Formula	Symmetry	Case	Method	Remark	Result
V4Cr(10-11)	R-3m, no. 166	3.4 Å film	r²SCAN	-	average distance from each atom to its closest neighbor 2.208 Å; extent of the slab's atomic coordinates along the surface normal 2.238 Å; min. internuclear distance 2.149 Å
monoclinic LaTaO4	P21/c	Sr substituting for La, 1 in 4	HSE	-	computed maximum bandgap in the neighbourhood of the Fermi energy 3.137 eV; computed E_gap (HOMO-LUMO) 1.833 eV; total spin moment ms of the cell 1 Bohr magnetons; largest local spin magnetic moment μ_spin 0.497 Bohr magnetons
Sr2CeIrO6(010)	P21/c, no. 14	8.8 Å film	HSE	-	E_vac − E_VBM 4.53 eV
InGa4P2As3(100)	I-4m2, no. 119	6.0 Å film	HSE	-	electron affinity 4.62 eV
HfZrTaS6	P312, no. 149	two-dimensional structure, 2 layers	HSE12s	-	computed VBM–CBM gap 0.00 eV
La3SnSb2	Immm, no. 71	neutral tin on the antimony site (Sn_Sb), 30-atom cell	r²SCAN	-	average outward breathing displacement of the defect's nearest neighbours 0.033 Å; largest host-atom relaxation distance 0.041 Å
Cu2TeCl6	R-3, no. 148	-	r2SCAN+D3(BJ)	-	formation enthalpy -0.66 eV atom⁻¹
Hf4ZrC5	I4/m	-	MACE-MPA-0 (machine-learned potential)	-	V/N 12.7 Å³ per atom
MgCdZn2Te4	I-4, no. 82	neutral missing magnesium atom (v_Mg), 40-atom cell, from the pure elements	GGA-PBEsol	doubtful	E_form 3.25 eV
Ca2LaIr	Pnma, no. 62	-	r2SCAN+SOC	-	V/N 30.7 Å³ per atom
BaCeN2	P63/mmc, no. 194	neutral missing nitrogen atom (v_N), 32-atom cell	GGA-PBEsol	-	average outward breathing displacement of the defect's nearest neighbours 0.083 Å; largest host-atom relaxation distance 0.087 Å
strontium metatantalate	P4/mmm, no. 123	neutral strontium self-interstitial (Sr_i), 36-atom cell, from the pure elements	MACE-MPA-0 (machine-learned potential)	-	E_form -3.07 eV
SrZnSi(11-20)	P63/mmc, no. 194	8.5 Å film	r²SCAN	-	γ_surf 1.02 J m-2
Cd2STe	Pmn21	-	r2SCAN+D3(BJ)	-	computed Eg^dir 0.878 eV
ordered MgTe0.75S0.25	Cm, no. 8	-	GW (G0W0@r2SCAN)	-	computed VBM–CBM gap 3.35 eV
Sn2PtS5Se	-	neutral Sn vacancy (next to 6 S) in a sheet, 27-atom cell	HSE	-	thickness between the outermost atoms 3.592 Å; average outward breathing displacement of the defect's nearest neighbours -0.297 Å; largest host-atom relaxation distance 0.810 Å
Be4CdTe5(100)	I-4m2, no. 119	8.1 Å film	N12	-	electron affinity 3.09 eV
Bi2TeSe2	Cm, no. 8	-	rVV10	-	GH 15.79 GPa; Hill-averaged Young's modulus 41.02 GPa; mixing enthalpy with respect to R3m Bi2Te3 and R3m Bi2Se3 -3.384 meV/atom; VRH Poisson's ratio 0.299
ordered Hg0.25Zn0.75O	Pmn21, no. 31	nitrogen substitutional on oxygen (N_O) (site 2 of 3), 1 in 16	r2SCAN+D3(BJ)	-	total spin moment ms of the cell 1 Bohr magnetons; largest local spin magnetic moment μ_spin 0.468 Bohr magnetons
Ti3WAl2	P4/mmm, no. 123	neutral titanium on the tungsten site (Ti_W), 24-atom cell, from the pure elements	r2SCAN+D3(BJ)-ATM	-	E_form 0.32 eV
AgAu3Ga4O8	R-3m, no. 166	-	HSE	-	computed VBM–CBM gap 1.27 eV
Hf5MnRh4(110)	P4/mmm, no. 123	6.8 Å film	HSE	-	computed VBM–CBM gap 0.00 eV
A15 Ta3Au	Pm-3n, no. 223	vanadium substitutional on gold, 12.5% V	r²SCAN	-	unit-cell parameter a 5.204 Å; doped-site bond distance d_avg, averaged over the 12 nearest neighbours 2.839 Å; relative change in volume per atom -0.394 %
BaLaNO	Pmc21	-	HSE	-	computed maximum bandgap in the neighbourhood of the Fermi energy 2.035 eV; computed E_gap (HOMO-LUMO) 2.035 eV